Crystal & Case & Method & Remark & Harmonic vibrational wavenumber [cm-1] \\
\hline
ferroelectric orthorhombic hafnium oxide & C_O–Mg_Hf complex, charge +2, at a 3-fold site of O, C1 symmetry, local vibrational mode: the 2nd highest of 3, mainly a stretch of O-C & RPBE at r2SCAN's lattice & its lab check passed, but had no case like this & 1157 \\